Calculated properties

Crystal  Space group  Case  Method  Remark  Magnetic moment [μ_B/atom]
FeCo₃Ni₈  P-31m  -  r2SCAN  -  1.1
Cs₂ReFBr₅(100) slab  I4mm  7.5 Å film  PBEsol  not the ground state  0.3